Pd5InSe (P4/mmm, No. 123), point defect S_Se, 1 in every 4 substituted
functional: LDA
remark: doubtful: it includes the strain energy of another functional's geometry
substitution energy E_sub: -0.61 eV